Relaxed structures from a DFT study of Tl on Si's site at the Frank partial of interstitial type in Si (Fd-3m)

They can include metastable forms and reference structures, such as a clean host or a free molecule. Learned potentials proposed many of the starting structures, and made any amorphous part.

The defect in the dipole's cell (Si623Tl, charge +1), relaxed in r2SCAN:
624
Lattice="20.0514 -20.3168 -0.0005 20.2121 20.3168 -0.0013 0 0 15.3992" pbc="T T T"
Si 25.352 -12.411 0.014
Si 25.366 -10.071 0.046
Si 18.648 -9.762 0.017
Si 14.121 -9.156 0.006
Si 20.897 -9.016 0.033
Si 14.14 -6.765 0.043
Si 27.851 2.942 0.046
Si 25.563 6.805 0.036
Si 18.799 9.018 0.034
Si 25.58 9.197 0.001
Si 21.046 9.773 0.014
Si 14.335 12.39 0.021
Si 27.652 -9.557 0.085
Si 27.653 -7.182 0.087
Si 20.923 -6.664 0.067
Si 29.933 -6.668 0.073
Si 23.203 -5.982 0.081
Si 16.377 -5.896 0.063
Si 29.962 -4.306 0.067
Si 23.25 -3.602 0.113
Si 16.393 -3.517 0.111
Si 25.538 -2.897 0.122
Si 11.804 -2.81 0.118
Si 18.674 -2.737 0.116
Si 25.413 -0.457 0.145
Si 27.555 0.499 0.097
Si 21.048 2.751 0.114
Si 23.324 3.537 0.102
Si 16.457 3.599 0.129
Si 23.334 5.919 0.057
Si 16.499 5.974 0.091
Si 9.778 6.547 0.123
Si 18.777 6.667 0.07
Si 12.044 7.123 0.108
Si 12.043 9.501 0.088
Si 14.323 10.045 0.053
Si 18.731 -0.366 0.182
Si 21.013 0.379 0.175
Si 14.17 2.887 0.158
Si 9.757 4.153 0.171
Si 14.182 0.468 0.272
Si 11.918 -0.298 0.424
Si 8.291 -1.336 1.473
Si 6.002 -1.135 1.602
Si 31.199 1.323 1.585
Si 5.944 1.125 1.659
Si 33.524 1.138 1.696
Si 3.833 1.953 1.747
Si 22.067 18.35 1.742
Si 19.725 -19.149 1.765
Si 6.382 -4.758 1.844
Si 8.502 -3.629 1.842
Si 35.732 -1.934 1.798
Si 33.588 -1.121 1.764
Si 37.788 1.977 1.753
Si 31.153 3.66 1.849
Si 33.287 4.788 1.85
Si 22.121 16.01 1.84
Si 19.917 19.158 1.767
Si 24.112 -16.066 1.873
Si 17.551 -15.998 1.85
Si 19.746 -15.208 1.863
Si 26.439 -13.262 1.94
Si 13.072 -13.199 1.876
Si 19.747 -12.878 1.901
Si 15.26 -12.228 1.895
Si 21.982 -12.156 1.919
Si 15.275 -9.869 1.928
Si 10.813 -9.559 1.895
Si 17.506 -9.016 1.946
Si 10.859 -7.182 1.889
Si 33.321 -4.743 1.904
Si 35.609 -4.246 1.879
Tl 28.643 -0.97 1.913
Si 6.358 4.731 1.898
Si 28.846 7.237 1.891
Si 22.196 9.036 1.941
Si 28.889 9.614 1.892
Si 24.421 9.901 1.922
Si 17.703 12.15 1.92
Si 24.429 12.257 1.887
Si 19.935 12.884 1.898
Si 13.247 13.245 1.947
Si 26.612 13.234 1.868
Si 19.928 15.216 1.86
Si 28.74 -10.462 2.018
Si 22.003 -9.823 1.955
Si 24.279 -9.21 1.974
Si 31.005 -7.534 2.023
Si 24.296 -6.851 2.001
Si 17.527 -6.653 1.984
Si 26.577 -6.269 2.018
Si 12.984 -6.025 1.971
Si 19.793 -5.88 1.998
Si 26.624 -3.873 2.034
Si 12.973 -3.59 2.033
Si 19.832 -3.516 2.035
Si 22.127 -2.786 2.047
Si 15.237 -2.735 2.043
Si 24.497 2.757 2.031
Si 19.893 3.529 2.035
Si 26.748 3.635 2.029
Si 19.921 5.893 1.997
Si 26.728 6.073 1.968
Si 13.111 6.194 2.038
Si 22.182 6.674 1.978
Si 15.39 6.819 2.013
Si 8.693 7.478 2.033
Si 15.411 9.182 1.98
Si 17.685 9.815 1.956
Si 10.958 10.41 2.019
Si 28.969 -3.528 2.065
Si 22.18 -0.41 2.109
Si 17.586 0.421 2.112
Si 24.472 0.356 2.142
Si 17.605 2.796 2.056
Si 10.793 3.148 2.131
Si 13.073 3.789 2.074
Si 15.316 -0.342 2.169
Si 10.876 0.713 2.425
Si 8.821 -0.068 3.336
Si 5.02 -1.922 3.548
Si 30.669 0.224 3.611
Si 7.145 1.594 3.578
Si 34.617 1.948 3.579
Si 20.741 -18.345 3.692
Si 32.346 -1.563 3.69
Si 2.863 -1.158 3.655
Si 36.806 -1.143 3.685
Si 2.828 1.154 3.671
Si 36.775 1.171 3.662
Si 18.897 18.354 3.692
Si 20.823 -16.004 3.783
Si 23.041 -15.27 3.801
Si 16.458 -15.224 3.778
Si 23.073 -12.957 3.841
Si 16.429 -12.901 3.815
Si 18.644 -12.096 3.83
Si 11.962 -10.208 3.823
Si 9.71 -6.53 3.805
Si 5.176 -4.21 3.759
Si 9.727 -4.141 3.789
Si 32.247 -3.885 3.839
Si 7.442 3.876 3.82
Si 30.003 4.24 3.815
Si 34.496 4.241 3.766
Si 29.999 6.614 3.815
Si 32.136 7.749 3.808
Si 25.581 9.198 3.85
Si 27.741 10.267 3.819
Si 21.049 12.114 3.826
Si 27.785 12.629 3.797
Si 23.259 12.927 3.808
Si 16.611 12.954 3.841
Si 23.22 15.248 3.77
Si 16.635 15.269 3.802
Si 18.848 16.011 3.78
Si 25.354 -12.407 3.866
Si 25.369 -10.066 3.9
Si 18.654 -9.754 3.867
Si 27.655 -9.548 3.941
Si 14.125 -9.152 3.857
Si 20.905 -9.008 3.884
Si 14.142 -6.762 3.892
Si 20.939 -6.653 3.918
Si 23.224 -5.97 3.932
Si 16.379 -5.894 3.912
Si 23.334 3.537 3.946
Si 23.337 5.919 3.904
Si 16.499 5.975 3.94
Si 18.777 6.668 3.918
Si 25.565 6.808 3.887
Si 18.799 9.019 3.883
Si 12.042 9.502 3.944
Si 21.046 9.773 3.863
Si 14.322 10.045 3.903
Si 14.335 12.389 3.871
Si 27.653 -7.17 3.955
Si 29.928 -6.64 3.985
Si 23.29 -3.586 3.958
Si 16.396 -3.515 3.959
Si 25.605 -2.904 3.974
Si 11.803 -2.81 3.968
Si 18.678 -2.736 3.963
Si 25.785 -0.476 4.016
Si 18.738 -0.366 4.024
Si 21.024 0.379 4.014
Si 21.056 2.752 3.959
Si 14.17 2.887 4.008
Si 27.961 2.938 3.989
Si 16.457 3.599 3.978
Si 9.756 4.154 4.021
Si 9.777 6.548 3.974
Si 12.043 7.124 3.96
Si 29.962 -4.267 4.055
Si 14.181 0.468 4.121
Si 11.916 -0.297 4.274
Si 28.206 0.476 4.356
Si 8.287 -1.335 5.324
Si 5.999 -1.134 5.451
Si 33.686 -1.116 5.544
Si 5.941 1.126 5.508
Si 33.728 1.148 5.516
Si 31.466 1.455 5.48
Si 19.724 -19.147 5.611
Si 35.803 -1.951 5.604
Si 3.829 1.953 5.596
Si 37.788 1.982 5.599
Si 22.065 18.353 5.589
Si 19.914 19.159 5.611
Si 24.112 -16.066 5.723
Si 17.552 -15.993 5.698
Si 19.749 -15.204 5.711
Si 13.094 -13.174 5.733
Si 15.276 -12.213 5.747
Si 10.814 -9.557 5.747
Si 10.859 -7.181 5.741
Si 6.381 -4.757 5.693
Si 35.623 -4.254 5.729
Si 8.502 -3.628 5.691
Si 31.21 3.741 5.736
Si 6.357 4.731 5.748
Si 33.333 4.823 5.714
Si 28.843 7.246 5.75
Si 28.888 9.62 5.747
Si 24.429 12.258 5.736
Si 19.935 12.885 5.746
Si 26.612 13.235 5.717
Si 19.928 15.216 5.708
Si 22.121 16.013 5.688
Si 26.439 -13.262 5.791
Si 19.752 -12.872 5.751
Si 21.988 -12.147 5.768
Si 15.283 -9.858 5.779
Si 22.014 -9.811 5.806
Si 24.29 -9.188 5.826
Si 17.512 -9.009 5.796
Si 17.533 -6.647 5.832
Si 12.984 -6.024 5.82
Si 19.799 -5.875 5.845
Si 33.332 -4.742 5.763
Si 19.922 5.893 5.844
Si 26.723 6.089 5.822
Si 22.182 6.673 5.824
Si 22.197 9.036 5.789
Si 15.411 9.182 5.829
Si 17.684 9.816 5.805
Si 24.421 9.902 5.771
Si 17.703 12.152 5.768
Si 13.252 13.246 5.797
Si 28.741 -10.459 5.872
Si 31.01 -7.54 5.894
Si 24.318 -6.823 5.857
Si 26.601 -6.216 5.881
Si 26.65 -3.806 5.915
Si 12.974 -3.59 5.882
Si 19.842 -3.51 5.879
Si 22.141 -2.784 5.885
Si 15.238 -2.736 5.89
Si 22.229 -0.408 5.906
Si 24.549 0.356 5.928
Si 17.607 2.796 5.902
Si 24.507 2.759 5.868
Si 19.896 3.529 5.879
Si 26.743 3.66 5.89
Si 13.072 3.789 5.923
Si 13.11 6.194 5.888
Si 15.389 6.819 5.862
Si 8.693 7.48 5.885
Si 10.961 10.407 5.878
Si 28.921 -3.157 5.973
Si 15.318 -0.343 6.015
Si 17.589 0.42 5.953
Si 10.791 3.148 5.98
Si 10.871 0.713 6.275
Si 28.889 -0.702 6.361
Si 8.815 -0.067 7.187
Si 30.906 0.1 7.279
Si 5.017 -1.921 7.398
Si 7.137 1.593 7.43
Si 20.738 -18.344 7.543
Si 32.555 -1.582 7.501
Si 2.859 -1.157 7.505
Si 36.812 -1.145 7.53
Si 2.826 1.155 7.521
Si 36.815 1.169 7.53
Si 34.671 1.952 7.463
Si 18.902 18.354 7.54
Si 20.823 -16.002 7.632
Si 16.474 -15.219 7.634
Si 5.175 -4.209 7.608
Si 9.726 -4.141 7.639
Si 34.519 4.244 7.629
Si 27.783 12.632 7.648
Si 23.219 15.25 7.617
Si 18.855 16.011 7.631
Si 23.042 -15.267 7.65
Si 23.076 -12.954 7.691
Si 16.436 -12.898 7.668
Si 25.356 -12.4 7.715
Si 18.649 -12.095 7.681
Si 11.96 -10.214 7.674
Si 25.375 -10.057 7.749
Si 18.655 -9.754 7.718
Si 14.123 -9.154 7.707
Si 20.904 -9.009 7.734
Si 14.142 -6.763 7.742
Si 9.709 -6.528 7.655
Si 32.254 -3.873 7.683
Si 7.44 3.876 7.67
Si 29.965 4.211 7.669
Si 23.336 5.916 7.749
Si 29.987 6.595 7.67
Si 25.56 6.814 7.739
Si 32.128 7.741 7.659
Si 18.799 9.019 7.731
Si 25.578 9.204 7.702
Si 21.045 9.775 7.71
Si 27.739 10.271 7.671
Si 21.048 12.115 7.674
Si 14.338 12.39 7.721
Si 23.258 12.931 7.656
Si 16.614 12.953 7.693
Si 16.642 15.267 7.656
Si 27.66 -9.534 7.791
Si 27.661 -7.151 7.805
Si 20.932 -6.658 7.768
Si 29.924 -6.573 7.816
Si 23.212 -5.972 7.784
Si 16.38 -5.894 7.761
Si 23.262 -3.595 7.816
Si 16.397 -3.515 7.806
Si 25.548 -2.887 7.84
Si 11.803 -2.811 7.817
Si 18.681 -2.736 7.806
Si 21.047 0.378 7.833
Si 21.055 2.751 7.802
Si 27.907 2.857 7.819
Si 23.331 3.531 7.788
Si 16.456 3.599 7.823
Si 16.498 5.974 7.787
Si 9.777 6.548 7.824
Si 18.775 6.668 7.764
Si 12.044 7.122 7.813
Si 12.044 9.5 7.798
Si 14.324 10.045 7.754
Si 29.946 -4.171 7.865
Si 25.555 -0.461 7.942
Si 18.752 -0.366 7.855
Si 14.17 2.885 7.854
Si 9.755 4.153 7.871
Si 14.178 0.466 7.964
Si 11.915 -0.299 8.12
Si 27.796 0.33 8.147
Si 8.282 -1.335 9.175
Si 31.403 1.375 9.245
Si 5.992 -1.135 9.304
Si 33.747 -1.107 9.425
Si 5.934 1.125 9.362
Si 33.685 1.154 9.359
Si 22.065 18.351 9.441
Si 19.738 -19.148 9.473
Si 6.38 -4.755 9.544
Si 8.501 -3.627 9.541
Si 35.847 -1.95 9.473
Si 3.82 1.952 9.452
Si 37.807 1.981 9.468
Si 22.124 16.011 9.54
Si 19.915 19.158 9.465
Si 24.11 -16.066 9.573
Si 17.56 -15.993 9.553
Si 19.754 -15.204 9.565
Si 26.44 -13.26 9.64
Si 13.086 -13.192 9.579
Si 19.755 -12.872 9.602
Si 15.269 -12.222 9.596
Si 21.989 -12.147 9.619
Si 15.278 -9.866 9.629
Si 10.811 -9.559 9.597
Si 17.507 -9.015 9.645
Si 10.859 -7.182 9.589
Si 33.332 -4.74 9.605
Si 35.624 -4.25 9.578
Si 31.195 3.677 9.559
Si 6.356 4.733 9.598
Si 33.313 4.799 9.558
Si 28.835 7.242 9.598
Si 22.193 9.038 9.636
Si 28.886 9.617 9.596
Si 24.415 9.912 9.618
Si 17.707 12.149 9.618
Si 24.425 12.265 9.585
Si 19.938 12.884 9.597
Si 13.254 13.249 9.645
Si 26.609 13.239 9.567
Si 19.933 15.215 9.559
Si 28.742 -10.455 9.719
Si 22.013 -9.812 9.656
Si 24.289 -9.188 9.675
Si 31.005 -7.507 9.726
Si 24.312 -6.825 9.706
Si 17.525 -6.654 9.682
Si 26.593 -6.21 9.728
Si 12.983 -6.025 9.669
Si 19.788 -5.882 9.696
Si 12.974 -3.591 9.73
Si 19.822 -3.518 9.731
Si 22.11 -2.788 9.741
Si 15.238 -2.737 9.738
Si 17.602 2.795 9.747
Si 24.473 2.757 9.727
Si 19.888 3.529 9.722
Si 26.726 3.635 9.722
Si 19.917 5.893 9.69
Si 26.717 6.073 9.664
Si 13.114 6.187 9.736
Si 22.176 6.675 9.668
Si 15.392 6.816 9.711
Si 8.694 7.483 9.733
Si 15.414 9.18 9.678
Si 17.687 9.813 9.655
Si 10.957 10.428 9.719
Si 26.631 -3.801 9.758
Si 28.906 -3.155 9.817
Si 22.135 -0.411 9.789
Si 17.585 0.419 9.787
Si 24.396 0.358 9.825
Si 10.793 3.146 9.829
Si 13.075 3.784 9.772
Si 15.316 -0.343 9.855
Si 28.828 -0.709 10.109
Si 10.877 0.71 10.123
Si 8.82 -0.068 11.035
Si 30.851 0.079 11.082
Si 5.009 -1.921 11.253
Si 32.524 -1.587 11.328
Si 7.143 1.593 11.276
Si 34.641 1.944 11.309
Si 20.73 -18.347 11.411
Si 2.849 -1.159 11.364
Si 36.83 -1.143 11.401
Si 2.82 1.153 11.382
Si 36.793 1.17 11.382
Si 18.915 18.354 11.404
Si 20.823 -16.004 11.487
Si 23.042 -15.269 11.502
Si 16.466 -15.225 11.483
Si 23.075 -12.955 11.541
Si 16.431 -12.903 11.517
Si 18.644 -12.099 11.53
Si 11.958 -10.219 11.522
Si 9.709 -6.528 11.504
Si 5.174 -4.209 11.461
Si 9.728 -4.14 11.488
Si 32.248 -3.88 11.525
Si 7.441 3.876 11.518
Si 29.962 4.189 11.495
Si 34.51 4.238 11.475
Si 29.988 6.58 11.508
Si 32.125 7.734 11.504
Si 25.573 9.21 11.542
Si 27.736 10.273 11.518
Si 21.048 12.114 11.527
Si 27.783 12.634 11.496
Si 23.258 12.929 11.51
Si 16.617 12.951 11.541
Si 23.219 15.25 11.472
Si 16.645 15.266 11.502
Si 18.857 16.011 11.481
Si 25.355 -12.402 11.565
Si 25.373 -10.059 11.598
Si 18.651 -9.758 11.567
Si 27.658 -9.537 11.638
Si 14.12 -9.158 11.556
Si 20.899 -9.013 11.583
Si 27.656 -7.154 11.647
Si 14.138 -6.767 11.591
Si 20.925 -6.662 11.617
Si 23.204 -5.977 11.632
Si 16.374 -5.898 11.611
Si 23.302 3.546 11.635
Si 23.322 5.926 11.598
Si 16.5 5.973 11.639
Si 18.778 6.666 11.617
Si 25.547 6.824 11.571
Si 18.8 9.017 11.583
Si 12.046 9.494 11.63
Si 21.046 9.772 11.562
Si 14.326 10.042 11.6
Si 14.342 12.386 11.566
Si 29.92 -6.576 11.662
Si 29.937 -4.173 11.706
Si 23.245 -3.6 11.664
Si 16.388 -3.519 11.658
Si 25.528 -2.89 11.683
Si 11.806 -2.81 11.667
Si 18.666 -2.74 11.66
Si 18.7 -0.368 11.711
Si 20.962 0.38 11.691
Si 21.03 2.753 11.653
Si 14.173 2.885 11.706
Si 27.892 2.851 11.652
Si 16.459 3.597 11.675
Si 9.756 4.151 11.72
Si 9.778 6.546 11.671
Si 12.045 7.118 11.653
Si 25.512 -0.464 11.777
Si 14.189 0.466 11.816
Si 27.768 0.321 11.918
Si 11.922 -0.299 11.97
Si 8.288 -1.336 13.022
Si 31.358 1.36 13.071
Si 5.999 -1.135 13.151
Si 5.945 1.125 13.209
Si 33.644 1.145 13.205
Si 19.704 -19.148 13.334
Si 35.816 -1.949 13.322
Si 33.706 -1.117 13.268
Si 3.833 1.952 13.299
Si 37.761 1.975 13.335
Si 22.055 18.353 13.304
Si 19.901 19.158 13.337
Si 24.112 -16.067 13.423
Si 17.549 -15.998 13.405
Si 19.746 -15.208 13.415
Si 13.081 -13.197 13.426
Si 15.264 -12.227 13.444
Si 10.811 -9.559 13.444
Si 10.858 -7.182 13.438
Si 6.382 -4.757 13.394
Si 33.337 -4.749 13.443
Si 35.625 -4.253 13.423
Si 8.503 -3.629 13.391
Si 31.187 3.666 13.394
Si 6.357 4.73 13.447
Si 33.306 4.793 13.405
Si 28.836 7.239 13.435
Si 28.886 9.615 13.44
Si 24.428 12.257 13.438
Si 19.935 12.884 13.449
Si 26.611 13.236 13.418
Si 19.928 15.216 13.412
Si 22.12 16.012 13.392
Si 26.439 -13.264 13.488
Si 19.748 -12.877 13.452
Si 21.984 -12.152 13.469
Si 15.275 -9.87 13.478
Si 22.008 -9.817 13.505
Si 24.284 -9.196 13.524
Si 17.503 -9.018 13.495
Si 31.016 -7.556 13.544
Si 17.521 -6.657 13.532
Si 12.983 -6.026 13.52
Si 19.783 -5.886 13.545
Si 26.688 3.677 13.525
Si 19.92 5.893 13.547
Si 26.703 6.098 13.492
Si 22.179 6.674 13.527
Si 22.195 9.036 13.491
Si 15.412 9.181 13.529
Si 17.685 9.815 13.506
Si 24.42 9.901 13.472
Si 17.703 12.151 13.472
Si 13.256 13.24 13.489
Si 28.741 -10.465 13.563
Si 24.306 -6.832 13.553
Si 26.587 -6.225 13.573
Si 26.616 -3.816 13.592
Si 12.973 -3.591 13.582
Si 19.816 -3.523 13.583
Si 22.101 -2.792 13.59
Si 15.237 -2.737 13.592
Si 22.078 -0.415 13.616
Si 24.311 0.364 13.624
Si 17.603 2.795 13.605
Si 24.447 2.765 13.562
Si 19.89 3.529 13.584
Si 13.075 3.788 13.622
Si 13.112 6.193 13.586
Si 15.391 6.817 13.562
Si 8.693 7.476 13.581
Si 10.963 10.396 13.553
Si 28.886 -3.169 13.656
Si 15.315 -0.343 13.719
Si 17.584 0.42 13.66
Si 10.793 3.147 13.679
Si 28.794 -0.694 13.893
Si 10.879 0.711 13.973
Si 8.822 -0.069 14.884
Si 30.802 0.069 14.927
Si 5.022 -1.923 15.099
Si 7.147 1.593 15.128
Si 20.743 -18.346 15.247
Si 32.478 -1.598 15.178
Si 2.866 -1.158 15.209
Si 2.83 1.153 15.223
Si 36.726 1.166 15.249
Si 34.552 1.926 15.189
Si 20.822 -16.005 15.334
Si 16.454 -15.232 15.332
Si 5.176 -4.21 15.31
Si 9.728 -4.141 15.339
Si 36.769 -1.147 15.27
Si 29.966 4.203 15.328
Si 34.493 4.227 15.326
Si 27.784 12.629 15.346
Si 23.22 15.248 15.32
Si 18.847 16.012 15.334
Si 18.87 18.357 15.266
Si 23.04 -15.271 15.351
Si 23.071 -12.959 15.39
Si 16.423 -12.909 15.367
Si 18.638 -12.103 15.38
Si 11.958 -10.216 15.37
Si 9.709 -6.53 15.354
Si 32.253 -3.902 15.362
Si 7.443 3.876 15.369
Si 29.988 6.59 15.35
Si 32.125 7.739 15.35
Si 27.74 10.266 15.367
Si 21.049 12.114 15.376
Si 23.259 12.927 15.359
Si 16.611 12.956 15.395
Si 16.635 15.271 15.357
